Computed values

crystal, system, method, HOMO energy level (E_HOMO) [eV], energy of the lowest unoccupied molecular orbital (which may be diffuse) [eV], solvation free energy (continuum model) [kJ/mol], total dipole moment [D]
C2H3N in an aqueous medium, "singlet; ligand, in any protonation state: acetonitrile", ωB97M-V/SMD//B3LYP-D4 with no outer waters, -11.780, 1.219, -17.9, 5.35
[Ge(H3SiO4)2(OH)2](aq), "tetrahedral, singlet, ligand bound by 2 O, protonated at O ×6; ligand, in any protonation state: silicate", ωB97M-V/SMD//B3LYP-D4 with no outer waters, -11.472, 0.359, -136.2, 7.96